Task: estimate the r²SCAN+rVV10 result for CrNb2S6 in C2/m, no. 12.
Answer: net magnetic moment of the monolayer 2.5 μB per formula unit, geometric thickness of one layer (without vdW radii) 2.96 Å, relaxation strain of the exfoliated layer 0.0 %, interlayer d-spacing of the bulk 6.00 Å and closest interlayer contact distance 3.61 Å

Q: What does r²SCAN+rVV10 with HSE06 band edges give for a Bi monovacancy (V_Bi) in LaMg3Bi3 in R-3, no. 148 (in the growth that favours it most)?
A: The defect formation energy at mid-gap is 1.99 eV.

Q: What does r²SCAN with HSE06 band edges give for a B monovacancy (V_B) in ZnTi(BO3)2 in P21/c, no. 14?
A: The unpaired electron number in the q = +3 state is 0.00, the unpaired electron number in the q = +2 state is 1, the unpaired electron number in the q = +1 state is 0.00, the unpaired electron number in the q = 0 state is 1, the unpaired electron number in the q = -1 state is 0.00 and the unpaired electron number in the q = -3 state is 0.00.

Task: estimate the DFT-r2SCAN result for a neutral O monovacancy (V_O) in orthorhombic tungsten trioxide in Pbcn, no. 60 (site 8d at 0.22 0.49 0.01, O-rich).
Answer: defect formation enthalpy ΔH_f 3.62 eV

Task: estimate the DFT-r2SCAN result for an O monovacancy adjacent to interstitial H (V_O–H_i) in hafnium oxide in Pca21, no. 29.
Answer: binding energy E_b (V_O^{2+} + H_i^{+} ⇌ (V_O–H_i)^{3+}, energy cost of separating the pair) -0.14 eV, binding energy E_b (V_O^{0} + H_i^{-} ⇌ (V_O–H_i)^{-}, energy cost of separating the pair) 0.76 eV and binding energy E_b (V_O^{2-} + H_i^{-} ⇌ (V_O–H_i)^{3-}, energy cost of separating the pair) 0.56 eV

Task: estimate the r²SCAN+rVV10 with HSE06 band edges result for Li incorporated on the Mg sublattice (Li_Mg) in ordered Mg0.2Cd0.8S in R3m, no. 160 (in the growth that favours it most).
Answer: defect formation energy at mid-gap 0.27 eV

Task: estimate the DFT-r2SCAN result for a random alloy of Mg0.5Y0.5S in Fm-3m.
Answer: heat of mixing 78.4 meV atom⁻¹, solid-solution interaction parameter W 0.627 eV per shared site, calculated density 3.75 g/cc and volume expansion relative to Vegard's rule 1.6 %

Task: estimate the r²SCAN with HSE06 band edges result for a Cu monovacancy (V_Cu) in YCuSe2 in C2/m, no. 12 (in the growth that favours it most).
Answer: defect formation energy at mid-gap -0.14 eV